At the r²SCAN level, Ca7SiN6 (Pbcn, no. 60) shows a minimum silicon–nitrogen bond distance d_min of 1.77 angstrom and a minimum calcium–nitrogen bond distance d_min of 2.34 angstrom.

At the r²SCAN level, LiCaP (Pnma, no. 62) shows a minimum lithium–phosphorus bond distance d_min of 2.55 angstrom and a minimum calcium–phosphorus bond distance d_min of 2.92 angstrom.

At the r²SCAN level, Pu2Ti2O7 (C2/m) shows a minimum titanium–oxygen bond distance d_min of 1.82 angstrom and a minimum plutonium–oxygen bond distance d_min of 2.34 angstrom.

At the r2SCAN+rVV10 level, C3H18N3Na3O9S3 (R-3, no. 148) shows a minimum oxygen–hydrogen bond distance d_min of 0.97 angstrom, a minimum carbon–nitrogen bond distance d_min of 1.35 angstrom, a minimum carbon–sulfur bond distance d_min of 1.72 angstrom and a minimum sodium–oxygen bond distance d_min of 2.33 angstrom.

At the r²SCAN level, Sc3NiRh2Ga3 (P-62m, no. 189) shows a minimum nickel–gallium bond distance d_min of 2.47 angstrom, a minimum rhodium–gallium bond distance d_min of 2.67 angstrom and a minimum scandium–rhodium bond distance d_min of 2.74 angstrom.

At the r2SCAN+rVV10 level, TlIn5I6 (C2/m, no. 12) shows a minimum indium–iodine bond distance d_min of 3.43 angstrom and a minimum thallium–iodine bond distance d_min of 3.46 angstrom.

At the r²SCAN level, RbNaPtP2 (Cmcm) shows a NN P–P separation of 2.18 angstrom, a minimum platinum–phosphorus bond distance d_min of 2.40 angstrom, a minimum sodium–phosphorus bond distance d_min of 2.97 angstrom and a minimum rubidium–phosphorus bond distance d_min of 3.45 angstrom.

According to r2SCAN+rVV10, C10H7F3N2O2S (P-1) has a minimum carbon–hydrogen bond distance d_min of 1.08 angstrom, a minimum carbon–fluorine bond distance d_min of 1.33 angstrom, a minimum carbon–nitrogen bond distance d_min of 1.33 angstrom, a NN C–C separation of 1.36 angstrom, a NN N–N separation of 1.40 angstrom and a minimum oxygen–sulfur bond distance d_min of 1.44 angstrom.

At the r²SCAN level, La6RuPdPt2 (R3) shows a minimum lanthanum–ruthenium bond distance d_min of 2.87 angstrom, a minimum lanthanum–platinum bond distance d_min of 2.95 angstrom and a minimum lanthanum–palladium bond distance d_min of 3.00 angstrom.

At the r²SCAN level, MgPdF4 (Cmmm) shows a minimum magnesium–fluorine bond distance d_min of 1.97 angstrom and a minimum palladium–fluorine bond distance d_min of 2.17 angstrom.

According to r2SCAN+rVV10, Ag4GeSb3Te8 (R-3m, no. 166) has a minimum silver–tellurium bond distance d_min of 2.95 angstrom, a minimum germanium–tellurium bond distance d_min of 3.00 angstrom and a minimum antimony–tellurium bond distance d_min of 3.06 angstrom.

At the r2SCAN+rVV10 level, C16H16N2O5S (P21, no. 4) shows a minimum hydrogen–nitrogen bond distance d_min of 1.01 angstrom, a minimum carbon–hydrogen bond distance d_min of 1.08 angstrom, a minimum carbon–oxygen bond distance d_min of 1.22 angstrom, a NN C–C separation of 1.38 angstrom, a minimum carbon–nitrogen bond distance d_min of 1.39 angstrom and a minimum oxygen–sulfur bond distance d_min of 1.43 angstrom.

At the r²SCAN level, Rb2Ca(SeO3)2 (R-3m) shows a minimum selenium–oxygen bond distance d_min of 1.70 angstrom, a minimum calcium–oxygen bond distance d_min of 2.37 angstrom and a minimum rubidium–oxygen bond distance d_min of 3.00 angstrom.

According to r²SCAN, SrMg7Al5 (Imm2, no. 44) has a NN Al–Al separation of 2.80 angstrom, a minimum magnesium–aluminum bond distance d_min of 2.88 angstrom, a NN Mg–Mg separation of 2.92 angstrom and a minimum strontium–magnesium bond distance d_min of 3.47 angstrom.

At the r2SCAN+rVV10 level, Tl2Cd3Cl8 (C2/m) shows a minimum cadmium–chlorine bond distance d_min of 2.60 angstrom and a minimum thallium–chlorine bond distance d_min of 3.08 angstrom.

According to r²SCAN, Nb4Ni4Si7 (I4/mmm) has a minimum nickel–silicon bond distance d_min of 2.32 angstrom, a NN Si–Si separation of 2.34 angstrom and a minimum niobium–silicon bond distance d_min of 2.60 angstrom.